Q: What does r2SCAN+rVV10 give for a rearranged form of fluorinated α-Al2O3(1-102), with terminal F and bridging F, after replacing 0.8 O per nm² by 2 F each (1.22 nm² cell) (remark: a rebuilt layer, which a real surface needn't reach)?
A: The valence band edge of the top half of the slab, referenced to the vacuum level is -9.19 eV and the vacuum-referenced CBM projected on the upper half of the slab is -3.03 eV.

Task: estimate the HSE06//r2SCAN+rVV10 result for diamond(100)-(2×1) with each dimer atom capped by one H, plus 4.0 nm⁻² adsorbed HF (1.01 nm² cell) (remark: a rebuilt layer, which a real surface needn't reach; r2SCAN+rVV10 missed its lab check on level shifts).
Answer: valence band edge of the top half of the slab, referenced to the vacuum level -5.73 eV and vacuum-referenced CBM projected on the upper half of the slab -0.91 eV

Q: What does r2SCAN+rVV10 give for initially bare 4H-SiC(11-20), after adsorbing 7.5 Cl per nm² (1.07 nm² cell) (remark: this method missed its lab check on level shifts)?
A: The valence band edge of the top half of the slab, referenced to the vacuum level is -6.66 eV and the vacuum-referenced CBM projected on the upper half of the slab is -5.22 eV.

Q: What does HSE06//r2SCAN+rVV10 give for a rearranged form of fluorinated hexagonal La2O3(0001), with F, after replacing 5.0 O per nm² by 2 F each (1.20 nm² cell)?
A: The valence band edge of the top half of the slab, referenced to the vacuum level is -7.74 eV and the vacuum-referenced CBM projected on the upper half of the slab is -1.05 eV.